Calculated properties

We ran rev-vdW-DF2 on the band of the symmetric W-F stretch of F bonded to Ru and W (one mode per cell) at the reacting site after the step WF6 → WF5* + F* on bare (0001)-oriented Ru (supercell cross-section 1.0 nm²) (remark: not checked against measurements; the product may have lower forms) and found that its infrared intensity I<sub>⊥</sub> (per cell, field perpendicular to the surface plane) is 4.9 km/mol.

When the selenium–selenium complex (Se<sub>Si</sub>–Se<sub>Si</sub>) in elemental silicon (charge +1, spin 1/2, about D3d symmetry, nucleus: Si with 3 Si at 2.32 to 2.35 Å and 1 Se at 2.40 Å, with the most spin, mean of 6 alike) is calculated with PBEsol on HSE06 geometries (remark: probably depends on the cell's size; sensitive to the k-mesh), the spin density integrated over the atom's Voronoi cell is 0.046 electrons.

When a C atom (in C6H5CoO; bonded to O and Co, and to 3 Ti of the surface) of the adsorbed product of the step CoCp(CO)2 → Co(C5H5)(CO)* + CO* on bare Ti(0001) (coverage 0.84 per nm²) is calculated with r²SCAN ΔSCF on r²SCAN+rVV10 geometries (remark: its lab check passed, but had no case like this; the product may have lower forms), the E<sub>B</sub>(C 1s) (E<sub>F</sub> = 0, calibrated to one experimental line) is 283.94 eV.

We ran PBEsol on rescaled r²SCAN geometries on He trapped at a vacancy of Rh in rhodium aluminide in Pm-3m (He surrounded by 8 Al and 6 Rh, including the cost of creating the vacancy, relative to gas-phase He and pure elemental Rh) (remark: not checked against measurements) and found that its solution energy without ZPE correction is 3.29 eV and its solution energy with zero-point vibrational energy (ZPVE) evaluated at the r2SCAN level is 3.39 eV.

We ran RPBE on rescaled r²SCAN geometries on a free-standing 2.33 nm diameter [100] nanowire of nickel monoaluminide in Pm-3m (Al<sub>52</sub>Ni<sub>52</sub> per period, 104 atoms in total) and found that its g(E<sub>F</sub>), electronic density of states per atom at the Fermi level is 0.494 states/(eV atom).

When the elementary step *Si<sub>3</sub>H<sub>8</sub> → *SiH<sub>3</sub>SiH<sub>2</sub>SiH<sub>2</sub> + *H on Si-terminated C54-TiSi<sub>2</sub>(111) in the presence of 3.7 preadsorbed N(CH<sub>3</sub>)<sub>2</sub> per nm² (cell cross-section 1.36 nm^2) is calculated with harmonic transition-state theory on rev-vdW-DF2 (remark: this method missed its lab check on clean surfaces' barriers; the layer rearranges into a higher form than its reference, and a lower one may exist; an adsorbed state may be short-lived; the surface itself rearranges), the log10 of the backward rate constant in site⁻¹ s⁻¹ at 300 °C and unit coverages is 4.2.

We ran optB88-vdW on rev-vdW-DF2 geometries on an ordered monolayer of the phosphonic acid C10H6F17O3P (R-PO(OH)2 → RPO3H* + ½ H2, R = 1H,1H,2H,2H-perfluorodecyl) on Ni(111) (clean surface) (remark: this kind of calculation missed its lab check) and found that its SAM packing density with the lowest energy per adsorbate (2.4 vs 2.75 vs 3.21) is 3.21 molecules/nm².

We ran rev-vdW-DF2 on Ir(Me-amd)(CO) adsorbed on Si-terminated IrSi(011) (axes b < a < c) precovered with 15.3 Si per nm² (1.57 nm² cell, Me-amd: N,N'-dimethylacetamidinate) (remark: the surface itself rearranges; the layer is metastable) and found that its shortest Ir–Si bond length between adsorbate and surface is 2.39 Å, its shortest N–Si bond length between adsorbate and surface is 1.81 Å, its longest C-N bond length in the adsorbate is 1.47 Å, its r(C–C) within the adsorbate is 1.50 Å, its r(Ir–N) within the adsorbate is 2.18 Å and its r(Ir–C) within the adsorbate is 1.90 Å.

We ran rev-vdW-DF2 on the reaction Ru(acac)(CO)* → Ru(CO)* + acac* on Al/Ru-terminated RuAl(110) (acac: acetylacetonate) (remark: this method puts whole depositions too far uphill) and found that its energy of reaction with all species adsorbed separately is 0.42 eV.

When the band of the Hf-N stretch of N bonded to two C and Hf (mixed with the rock of CH3 bonded to C; rock of CH3 bonded to N; the higher in wavenumber of 2 such; 2 modes per cell) at the reacting site after the step N-H* + Hf(NEtMe)4 → N-Hf(NEtMe)3* + HNEtMe on α-cristobalite SiO<sub>2</sub>(101) with a surface NH<sub>2</sub> density of 4.9 nm⁻² (supercell cross-section 1.6 nm²) is calculated with r²SCAN+rVV10 (remark: one of several forms of this termination; the product may have lower forms), the mean internuclear distance r of the bonds taking part in the stretch is 2.063 Å, the Cartesian spring constant between the bonded atoms along the internuclear axis is 15.1 eV/Å² and the share of the assigned vibration in the band is 26 %.

We ran optB86b-vdW on r²SCAN geometries on dissolved Ru in aluminium in Fm-3m (remark: the same calculation in r2SCAN missed its lab check on differences between solutes) and found that its equilibrium activation energy for diffusion by the vacancy mechanism, relative to its most stable site is 2.42 eV.

When the aqueous cleavage of the Si-Si bond of Si(OSiH3)2(SiH3)-SiH3 (a cluster model of silicon under its native oxide) by F⁻ (3 extra explicit H2O, [etchant] = 1 M, associative pathway) is calculated with r²SCAN-D4/SMD//B3LYP-D4 (remark: this method missed its lab check; in ωB97M-V/SMD it lies below a neighboring minimum, so is no barrier from that side), the free energy of the H-transfer transition state TS4 relative to the isolated reactants at 25 °C is 43.3 kJ mol⁻¹.

We ran r²SCAN on r²SCAN+rVV10 geometries on a surface N atom (bonded to 2 Si, and to Zn of the adsorbate; level with the adsorbate-free surface's top heavy atom; one of 2 alike) beside intact adsorbed ZnEt2 on clean (10-10) surface of β-Si<sub>3</sub>N<sub>4</sub> (at a coverage of 0.76/nm²) (remark: at best metastable, as a reacted form is lower) and found that its Bader atomic charge q(N) in the electronic ground state is -2.16 e, its final-state Bader charge of N, including the core-hole charge is -1.64 e and its full span of initial-state N 1s XPS shifts within the set of like atoms (highest − lowest) is 0.11 eV.

We ran r²SCAN on an In atom (neighbours O at 2.09, 2.11, 2.25 and 2.26 Å; H at 1.82 Å; nearest metal Zn at 2.86 Å; 1.82 Å from the defect) at an O vacancy with one H 2.4 Å away (charge -1; as H on metal; the missing O was bonded to 1 In and 2 Zn; the metals nearest to the vacant site are Zn at 1.5 Å, Zn at 1.6 Å, In at 2.4 Å, Zn at 2.8 Å and Zn at 2.9 Å) in a-InGaZnO (In:Ga:Zn = 5:1:6) (remark: not checked against measurements; a learned potential made the glass; it may ionize in a larger cell; metals trap two of the electrons, and in HSE06 such forms are almost never as stable as charge +1; without the cell's charged background, about 0.2 eV higher per unit of positive charge; with the core hole its sign may differ) and found that its initial-state ΔBE(In 1s) vs. the In mean in the defect-free film is 0.41 eV and its In 1s binding energy shift without final-state effects, relative to the same atom in the absence of the defect is 0.52 eV.

We ran B3LYP-D4/C-PCM on the intermediate in the aqueous cleavage of the Ge-O bond of GeH3-OH by OH⁻ (3 further explicit waters, etchant at 1 mol/L, associative path; at this point: adduct) and found that its Ge-O bond distance (bond to the leaving group) is 2.041 Å.

When HfB2 in P6/mmm (AlB2-type structure, in tension along [0001], other stresses relaxed) is calculated with r²SCAN, the lateral strain normal to both the tensile axis and [2-1-10] at 30% elongation is -3.0 %, the lateral strain normal to both the tensile axis and [2-1-10] at 32.5% elongation is -3.1 %, the lateral strain normal to both the tensile axis and [2-1-10] at 35% elongation is -3.2 %, the lateral strain normal to both the tensile axis and [2-1-10] at 37.5% elongation is -3.3 % and the lateral strain normal to both the tensile axis and [2-1-10] at 40% elongation is -3.4 %.

We ran RPBE//rev-vdW-DF2 on CH<sub>3</sub>CH<sub>2</sub>CH<sub>2</sub>* → CH<sub>3</sub>CH<sub>2</sub>CH* + H* on Si/Ti-terminated Ti<sub>5</sub>Si<sub>3</sub>(0001) (remark: the program warned about an electronic state; the barrier may be too low, as DFT didn't follow the whole path) and found that its forward activation barrier from the adsorbed reactant is 1.12 eV.

We ran r²SCAN on an O atom (bonded to 2 Ga and 1 Zn; 3.15 Å from the defect) at interstitial H (charge -1; as a hydroxyl; nearest metals Zn at 2.3 Å, Zn at 2.7 Å, Zn at 2.7 Å, Ga at 2.8 Å and In at 2.8 Å) in a-InGaZnO (In:Ga:Zn = 1:1:4) (remark: such values missed their lab check; a learned potential made the glass; metals trap two of the electrons, and in HSE06 such forms are almost never as stable as charge +1; includes a lasting rearrangement of the glass) and found that its C_Q(¹⁷O) is 4.40 MHz and its asymmetry parameter of the nuclear quadrupole interaction is 0.37.

We ran r²SCAN on HSE06 geometries on the nitrogen–magnesium complex (N<sub>B</sub>–Mg<sub>B</sub>) in hexagonal boron nitride (at the measured lattice, charge +2, spin 1/2, about C1 symmetry, nucleus: N with 2 B at 1.43 Å and 1 Mg at 1.97 Å, with the most spin) and found that its quadrupolar coupling constant C<sub>Q</sub> for nitrogen-14 is 3.66 MHz and its spin density integrated over the atom's Voronoi cell is 0.602 electrons.

We ran r²SCAN on HSE06 geometries on the lanthanum–lanthanum complex (La<sub>Zr</sub>–La<sub>Zr</sub>) in zirconium(IV) silicate in I4<sub>1</sub>/amd (charge -1, spin 1/2, about Cs symmetry, nucleus: La with 8 O at 2.27 to 2.49 Å, part of the defect, 2.39 Å from the atom with the most spin) (remark: the isotropic part lacks core polarization) and found that its ¹³⁹La Fermi contact hyperfine coupling is 2.87 MHz and its ¹³⁹La dipolar hyperfine term A<sub>dip</sub> (A∥ = A<sub>iso</sub> + 2A_dip) is 37.6 MHz.

We ran r²SCAN with semicore states on an O atom (bonded to 4 In at 2.08 to 2.39 Å) in a-InGaZnO (In:Ga:Zn = 4:1:1) (defect-free, melt-quenched sample 6) (remark: such values missed their lab check; a learned potential made the glass; the sign means little, as η is near 1) and found that its C_Q(¹⁷O) is -3.16 MHz.

We ran PBEsol ΔSCF on r²SCAN+rVV10 geometries on an F atom (bonded to C) of intact adsorbed CF2 on p(2×1)-O/Mo(110) (0.5 ML, threefold hollow) (at a coverage of 0.89/nm²) (remark: its lab check passed, but had no case like this) and found that its E<sub>B</sub>(F 1s) (E<sub>F</sub> = 0, calibrated to one experimental line) is 685.71 eV.

When C on O's site next to C on O's site in monoclinic ZrO2 in P21/c (charge +1, spin 1/2, on the O site with 3 Zr at a mean 2.09 Å and the O site with 3 Zr at a mean 2.09 Å, about C1 symmetry, nucleus: Zr with 6 O at 2.04 to 2.29 Å and 1 C at 2.36 Å, 3.27 Å from the atom with the most spin) is calculated with r²SCAN on HSE06 geometries (remark: hardly checked against measurements for such a metal; the orbital term is left out, and may be large; the isotropic part lacks core polarization; in a test radical the isotropic part was over 25% off the all-electron value), the Zr-91 spin-dipolar hyperfine constant A<sub>dip</sub> (A∥ = A<sub>iso</sub> + 2A_dip) is -4.19 MHz.

We ran r²SCAN with HSE06 band edges on rhenium at the magnesium position in Zn<sub>7</sub>MgSe<sub>8</sub> in F-43m (chemically ordered alloy) (remark: such peaks were too low in GaN) and found that its E<sub>em</sub> (radiative e⁻ capture, initial charge +2) is 1.61 eV.

We ran r²SCAN+rVV10 on a free-standing (-111) film of 6 cation layers cut from monoclinic (P21/c) Hf0.5Zr0.5O2 (Hf and Zr in alternate planes, bare, doped with 1 La for Hf and 1 interstitial H per 44 Å² cell, dopants in the second cation layer) (remark: not checked against measurements) and found that its mean doping-induced bond-vector change in cation layer 1 from the dopant-side face is 0.10 Å, its mean doping-induced bond-vector change in cation layer 2 from the dopant-side face is 0.25 Å, its mean doping-induced bond-vector change in cation layer 3 from the dopant-side face is 0.12 Å, its mean doping-induced bond-vector change in cation layer 4 from the dopant-side face is 0.03 Å, its mean doping-induced bond-vector change in cation layer 5 from the dopant-side face is 0.01 Å and its mean doping-induced bond-vector change in cation layer 6 from the dopant-side face is 0.00 Å.

We ran harmonic transition-state theory on RPBE//rev-vdW-DF2 on the reaction cyclo[C(CH3)(NCH3)N(CH3)SiH2]* → SiH2C(CH3)(NCH3)2* on Ni/Si-terminated NiSi(010) (axes b < a < c) (remark: a bond is so stretched that an adsorbate may be little more than its pieces; the barrier may be far too high, as the path may not begin at the reactant's lowest pose; only an estimate, as no saddle converged) and found that its log10 of the forward rate coefficient in s⁻¹ at 200 °C is 11.1, its log10 of the forward rate coefficient in s⁻¹ at 300 °C is 11.5 and its log10 of the forward rate coefficient in s⁻¹ at 400 °C is 11.7.

We ran ωB97M-V/SMD//B3LYP-D4 on the reaction of the HfO<sub>2</sub> model cluster Hf(OH)<sub>3</sub>-OHf(OH)<sub>3</sub> with two molecules of HF in water that breaks the Hf–O bond (microsolvated by 3 additional H2O, c(preassociated etchant) = 1 mol/L, entering ligand first adds to the metal center) (remark: this method missed its lab check; includes the metal's uptake of water; the metal may hold too few waters; forms with a further bridge, which can be much lower, were left out) and found that its ΔG‡(TS2) with respect to the separated reactants for Hf–F bond formation at 25 °C is -136.5 kJ mol⁻¹.

We ran HSE06 ΔSCF on r²SCAN geometries on an O atom (neighbours Ga at 1.91 Å (which has 4 O), Zn at 2.02 Å (4 O), In at 2.16 Å (6 O), In at 2.37 Å (6 O)) in a-InGaZnO (In:Ga:Zn = 3:2:1) (defect-free, melt-quenched sample 7) (remark: not checked against measurements; a learned potential made the glass) and found that its O 1s XPS binding energy shift vs. the mean over O atoms in the defect-free film is 0.49 eV.

When the reaction Ti(N(CH3)2)3Cp(NH)* → Ti(HN(CH3)2)(N(CH3)2)2CpN* on N/Ti-terminated TiN(100) is calculated with optB88-vdW//rev-vdW-DF2 (remark: this method puts whole depositions too far uphill), the energy of reaction with all species adsorbed separately is 0.05 eV.

When interstitial H (charge +1; 2.1 Å into the 4H-SiC from the interface; nearest its centre are H at 0.0 Å, C at 1.1 Å and Si at 1.7 Å) in a stack of SiO2 on 4H-SiC(1-100) is calculated with PBEsol on HSE06 geometries (remark: atoms' shifts narrowly missed their lab check; one small model of the interface), the defect-induced C 1s core-level binding-energy shift without final-state effects, for an individual atom 1.1 Å from the defect centre is 0.95 eV, the defect-induced Si 2p core-level binding-energy shift without final-state effects, for an individual atom 1.7 Å from the defect centre is 1.76 eV, the defect-induced Si 2p core-level binding-energy shift without final-state effects, for an individual atom 2.2 Å from the defect centre is 0.41 eV, the defect-induced ΔE<sub>B</sub>(C 1s) (initial state, one atom 2.5 Å from the defect center, lower of 2 distinct values there) is 0.95 eV, the defect-induced initial-state C 1s binding-energy shift for one atom 2.5 Å from the defect center (higher-valued of 2 site types at that distance) is 1.07 eV and the defect-induced ΔE<sub>B</sub>(Si 2p) (initial state, averaged over 2 atoms 2.5 Å from the defect center) is 0.38 eV.

We ran ωB97M-V/SMD//B3LYP-D4 with no outer waters on [Ga(C<sub>3</sub>H<sub>4</sub>N<sub>2</sub>)<sub>2</sub>(OH)(H<sub>2</sub>O)<sub>3</sub>]²⁺ dissolved in water (octahedral, singlet, ligand bound by 2 ring N, protonated at ring N ×2; ligand, in any protonation state: imidazole) and found that its orbital energy of the HOMO is -9.466 eV, its lowest virtual orbital energy ε<sub>L</sub> (possibly a diffuse state) is 0.455 eV, its implicit-solvent free energy of solvation is -775.8 kJ mol⁻¹ and its electric dipole moment with respect to the center of mass is 4.52 D.

When a Zn atom (bonded to 4 O; 3.10 Å from the defect) at interstitial H (charge -1; as H on metal; nearest metals Ga at 1.6 Å, Zn at 2.3 Å, Zn at 2.4 Å, Ga at 2.7 Å and Zn at 3.1 Å) in amorphous In-Ga-Zn oxide (In:Ga:Zn = 1:3:2) is calculated with r²SCAN (remark: not checked against measurements; a learned potential made the glass; usually not the lowest form at this charge; without the cell's charged background, about 0.2 eV higher per unit of positive charge; with the core hole its sign may differ), the initial-state ΔBE(Zn 1s) vs. the Zn mean in the defect-free film is 0.20 eV and the Zn 1s binding energy shift without final-state effects, relative to the same atom in the absence of the defect is -0.05 eV.